A Mn_Ni center (site 2 of 2) in ThNi [Pnma, No. 62] (1-in-16 replacement) was studied in PET-OMat-S (machine-learned potential), where its substitutional energy equals 1.16 eV.

Zn incorporated on the B sublattice in Al$_3$As$_4$B [Amm2] (site fraction 1/4) was studied in DFT-PBEsol, where its substitutional energy equals -1.41 eV.

Within DFT-r2SCAN, a N_O center (site 2 of 7) in LaTa3O9 [C2/m, No. 12] (1-in-18 replacement) (remark: doubtful: it includes the strain energy of another functional's geometry) is found to have a substitutional energy of 5.37 eV.

Within PBEsol+D3(BJ), a Sn_Ga center (site 2 of 3) in InGaN2 [Cm, No. 8] (1-in-9 replacement) (remark: doubtful: it includes the strain energy of another functional's geometry) is found to have a substitutional energy of 1.70 eV.

Within DFT-PBE, a Si_Sb center in In2Al2As3Sb [R3m, No. 160] (1-in-4 replacement) (remark: doubtful: it includes the strain energy of another functional's geometry) is found to have a substitutional energy of 0.43 eV.

A Ga_Au center in Mg3Au [P6_3/mmc, No. 194] (1-in-8 replacement) was studied in DFT-PBEsol (remark: doubtful: it includes the strain energy of another functional's geometry), where its substitutional energy equals 0.99 eV.

Within PET-MAD-S 1.6 (machine-learned potential), a Ba_Sr center in SrGe2 [P-3m1, No. 164] (1-in-9 replacement) is found to have a substitutional energy of -0.05 eV.

Within SevenNet-0 (machine-learned potential), a Li_Ga center in Ga2Al3 [C2/m, No. 12] (1-in-12 replacement) is found to have a substitutional energy of -0.47 eV.

A P_Ge center in GeSi7 [R3m, No. 160] (1-in-4 replacement) was studied in DFT (LDA) (remark: doubtful: it includes the strain energy of another functional's geometry), where its substitutional energy equals 0.06 eV.

Within LAK, a Sc_Al center (site 2 of 2) in InGa3Al2N6 [Pm, No. 6] (1-in-4 replacement) (remark: doubtful: it includes the strain energy of another functional's geometry) is found to have a substitutional energy of -0.13 eV.

Within PET-OMAD-S (machine-learned potential), a Zn_Pt center in ZrPtSi2 [Pmn2_1, No. 31] (1-in-8 replacement) is found to have a substitutional energy of 1.93 eV.

A Se_C center (site 1 of 3) in ZrTa5C6 [P-3m1, No. 164] (1-in-24 replacement) was studied in PET-MAD-S 1.6 (machine-learned potential), where its substitutional energy equals 2.26 eV.

Bi substituting for Hg in Cu2HgBr4 [I-42m] (1 in 5) was studied in DFT-r2SCAN (remark: doubtful), where its substitutional energy equals 0.93 eV.

Within DFT-PBE, a Na_Ba center in BaSr [Pm-3m, No. 221] (1-in-16 replacement) is found to have a substitutional energy of 0.22 eV.

Within PBE+D3(BJ), a Pb_Sb center in SbI4 [Imma, No. 74] (1-in-6 replacement) is found to have a substitutional energy of -0.46 eV.

A Ga_Al center (11-fold site) in Pt2Al3 [P-3m1, No. 164] (1-in-18 replacement) was studied in DFT-r2SCAN, where its substitutional energy equals 0.72 eV.